α-cristobalite SiO2(101) surface with 2.4 OSi(CH3)3 and 2.4 OH groups per nm², Cl atom (bonded to Mo; one of 3 alike) of intact adsorbed MoCl5, coverage 0.61 × 10¹⁴ cm⁻² / r2SCAN+rVV10 (remark: one of several forms of this termination) / bond length Cl-Mo: 2.27 Å / height above the adsorbate-free surface's top heavy atom: -0.8 Å
aluminum arsenide, Al-site Ni, charge state 0, 3 unpaired spins / HSE06 / distance from Ni to As (the nearest As): 2.39 Å / stretching force constant between Ni and As (the nearest As): 5.1 eV/Å² / distance from Ni to As (the 2nd to 4th nearest As): 2.40 Å / stretching force constant between Ni and As (the 2nd to 4th nearest As): 4.2 eV/Å²
baddeleyite (zirconia), Zr-site Os, charge 0, spin 1, about C1 symmetry, nucleus: Zr with 7 O at 2.05 to 2.26 Å, 3.19 Å from the atom with the most spin / r2SCAN on HSE06 geometries (remark: hardly checked against measurements for such a metal; the isotropic part lacks core polarization; in a test radical the isotropic part was over 25% off the all-electron value) / axial ⁹¹Zr hyperfine coupling b (A∥ = a + 2b): -0.78 MHz
In on Al's site near the interface of amorphous Al2O3 on bixbyite In2O3(001), 0.9 Å into the amorphous Al2O3 from interface 1, at a site bonded to 4 O, Fermi level at the VBM of bixbyite In2O3, against tetragonal In and fcc Al / HSE06 (remark: one site in one model; a hybrid's energy for a metal is a doubtful reference; not checked against measurements) / formation energy (charge 0): 4.61 eV
clean TiN(100) slab, surface Ti atom (bonded to 5 N, and to F of the adsorbate; 0.1 Å below the adsorbate-free surface's top heavy atom; one of 2 alike) beside intact adsorbed SiF2, coverage 0.86 × 10¹⁴ cm⁻² / r2SCAN ΔSCF on r2SCAN+rVV10 geometries (remark: its lab check passed, but had no case like this) / core-level Ti 2p3/2 binding-energy shift (relative to the substrate's own line): 0.15 eV / initial-state part of the Ti 2p3/2 shift (relative to the substrate's own line): 0.26 eV / final-state (screening) part of the Ti 2p3/2 shift (relative to the substrate's own line): -0.11 eV
reaction Zr(CH3O)(MeCp)2(CH3)* → Zr(cyclo[C(CH3)CHCCHCH])(CH3O)(MeCp)(CH3)* + H* on Al-terminated D023-ZrAl3(110) / r2SCAN+rVV10//rev-vdW-DF2 (remark: this method puts whole depositions too far uphill) / reaction energy (each species adsorbed separately): -0.39 eV
dissociation of adsorbed CH3CH2I into adsorbed CH2CH2I and H on Br-precovered Mo(110) (5.3 Br atoms per nm²), 1.12 nm² of surface per periodic cell / r2SCAN+rVV10//rev-vdW-DF2 (remark: not checked against measurements; the layer rearranges into a higher form than its reference, and a lower one may exist; an adsorbed state may be short-lived) / reaction energy (each species adsorbed separately): 0.12 eV
rs-BaO (16-f.u. supercell, 2 Ba replaced with Mg), disorder modeled by one quasirandom supercell at zero stress / PBEsol (remark: not checked against measurements) / energy relative to 0.875 rock-salt BaO + 0.125 rock-salt MgO: 174.4 meV per formula unit
NiAl (space group Pm-3m), Si-O pair (Si on Al's site and O off-centre on a vacant Ni site), CsCl type structure, 108-site supercell / PBEsol on rescaled r2SCAN geometries (remark: not checked against measurements; may include binding to the vacancy beside O; only an order of magnitude, with no vibrational entropy) / log10 of the equilibrium pairing constant (the pairs' concentration over the product of the lone atoms', all per host atom, in dilute solution at 100 °C): 1.9 / log10 of the equilibrium pairing constant (the pairs' concentration over the product of the lone atoms', all per host atom, in dilute solution at 400 °C): 1.7
Al interstitial inside the layer of free-standing monolayer 2H-MoSe2 / HSE06 (remark: the same atoms are lower as another defect; not checked against measurements) / binding energy of the free neutral atom to the sheet (positive if bound): -0.27 eV
SiH2Cl on Si-terminated tetragonal WSi2(112) with 9.6 preadsorbed Si atoms/nm², 1.24 nm² of surface per periodic cell / optB88-vdW//rev-vdW-DF2 (remark: the same calculation in rev-vdW-DF2 missed its lab check on clean surfaces; the surface itself rearranges) / formation energy (against SiH4(g), HCl(g) and H2(g)): -1.55 eV / change in adsorption energy from the clean surface (positive if weaker): 0.21 eV
a free-standing (101) film of 6 cation layers cut from tetragonal (P42/nmc) ZrO2, indexed on a 3.6 × 3.6 × 5.2 Å cell, with 2 H2O taken up on each face, doped with 1 Ti for Zr per 45 Å² cell, dopants in the middle layers / r2SCAN+rVV10 (remark: not checked against measurements; sensitive to the arrangement of H) / magnitude of the change on doping in the vacuum-level step: 0.02 eV
bare NiSi(010), in the setting Pnma, whose b is the shortest axis, recoil ejection of Si from the surface, kick 25° from the outward normal at a random open azimuth to the Si atom, which has 4 Si-Ni and 1 Si-Si bonds to the surface and lies 0.01 Å below the highest atom, 1.13 nm² cell at 0 K, one trajectory after a recoil of 9.137 eV / r2SCAN molecular dynamics / gain in potential energy (at 71.06 fs): 5.39 eV / gain in potential energy (at 90.51 fs): 5.83 eV / gain in potential energy (at 113 fs): 6.03 eV
a shorted capacitor of polar (Pca21) Hf0.5Zr0.5O2 (001) between Mo(110) electrodes, 8 cation planes thick, ordered alloy, bcc Mo strained to fit the film, abrupt single-domain model, polarization counted from cubic fluorite, polarized from bottom to top, with one added O atom between cation planes 6 and 7 from the bottom, one per 79 Å², neutral cell / r2SCAN+rVV10 (remark: not checked against measurements) / distance from the added O to the nearest Zr (after relaxation): 2.09 Å / distance from the added O to the nearest O (after relaxation): 2.24 Å / distance from the added O to the nearest Hf (after relaxation): 2.08 Å
amorphous HfO2, reaction Hf-O + H2S → Hf-SH + H-O of one molecule with one Hf-O bond, at one 2.28 Å bond picked as typical, with the attacked Hf bonded to 8 O, and the leaving O to 4 Hf at angles of 90°, 97° and 100° to the bond / r2SCAN+rVV10 (remark: a learned potential made the glass; other bonds change too; the molecule falls apart with no barrier; includes a lasting rearrangement of the glass) / zero-point correction to the reaction energy (from the free gas and the empty glass): 0.18 eV
near-interfacial silicon vacancy in a SiO2/Si0.5Ge0.5 heterostructure ((001) orientation, Si0.5Ge0.5 strained in plane to match silicon), at a depth of 7.9 Å in the Si0.5Ge0.5 from interface 1, with 2 Ge + 2 Si as nearest neighbors / HISS (remark: one site in one model; the defect moves or rebonds away from this site; the same calculation in HSE06 missed its lab check) / effective correlation energy U (charge -2): 0.50 eV